Calculated properties

r²SCAN run on Na3RhCl6 in P-31c, #163 finished: energy of formation = -1.6 eV per atom [observed: Na3RhCl6 (phase not stated): formation enthalpy -1555.2 kJ/mol]
r²SCAN+rVV10 run on (111)-oriented C49 ZrSi2 surface finished: surface energy = 1.8 J/m²